WS<sub>2</sub>, S<sub>W</sub><sup>0</sup> defect in a sheet, 36-atom cell by GGA-PBEsol => ionization energy 5.26 eV
rhombohedral ZnInAlS<sub>4</sub>(11-20) surface (space group R3m), 9.9 Å film by r2SCAN+rVV10 => ionization energy 6.01 eV
CdSbS2Cl (space group Pnma), (001) surface, 19.2 Å film by HSE => ionization energy 5.95 eV
GaP(110) surface, 21.1 Å film by HSE06@PBE => ionization energy 5.73 eV; vs measured: ionisation energy = 5.98 eV (single crystal, (110) face, 1x1 surface)
rhombohedral BiAsSeTe<sub>2</sub> (space group R3m), sheet, 1 layer by HSE06@PBE (remark: doubtful) => ionization energy 5.47 eV
trigonal CdHgTe<sub>2</sub>(11-20) surface (space group P3m1), 6.9 Å film by GGA-PBE => ionization energy 5.23 eV
rhombohedral GaAlNAs(11-20) surface (space group R3m), 3.6 Å film by GGA-PBE => ionization energy 5.59 eV
α-LiAlO2 (space group R-3m), (11-20) surface, 12.7 Å film by GGA-PBE => ionization energy 5.83 eV
monoclinic KHS(010) surface (space group P2<sub>1</sub>/m), 12.2 Å film by GGA-PBEsol => ionization energy 4.91 eV
rhombohedral V<sub>2</sub>MnCoSb<sub>2</sub>(11-20) surface (space group R3m), 8.3 Å film by LDA (remark: doubtful) => ionization energy 4.30 eV
GaAlNP (space group R3m), (11-20) surface, 3.5 Å film by GGA-PBE => ionization energy 5.84 eV
trigonal Al<sub>3</sub>PAs<sub>2</sub>(11-20) surface (space group P3m1), 8.0 Å film by optB88-vdW => ionization energy 5.74 eV